Simulation summary

compound  space group  system  method  result
Ba3Sb2O8  R-3m  -1.2% biaxial strain in the (0001) plane  HSE06  calculated E_g^dir 4.768 eV; energy relative to the unstrained structure 1.620 meV atom⁻¹; mean in-plane normal stress in the tension-positive convention -1.244 GPa
HgPbS2  Cm  -  r2SCAN  ρ 6.762 g/cm3; ⟨d_NN⟩ 2.592 angstrom; lattice constant a 12.86 angstrom; unit cell dimension b 4.223 angstrom; c-axis lattice parameter 8.756 angstrom; ∠(a, c) of the conventional cell 102.9 °